Calculated properties

## C$_2$HgN$_2$ (space group #122)
HSE06+D3 results
calculated lowest direct band-gap energy E$_{dir}$: 6.488 eV
direction-averaged hole mass m$_h$ (harmonic mean): 2.268 mₑ

## Ag$_2$HgSSe$_3$Si (space group #8)
r2SCANh results
calculated lowest direct band-gap energy E$_{dir}$: 1.143 eV
median optical transition energy E$_{med}$: 5.121 eV

## KHCO3 (space group P-1)
SCAN results
calculated lowest direct band-gap energy E$_{dir}$: 5.953 eV

## Pb5CdSeTe5 (space group P3m1)
HSE06 hybrid DFT results
calculated lowest direct band-gap energy E$_{dir}$: 1.211 eV
direction-averaged hole mass m$_h$ (harmonic mean): 0.214 mₑ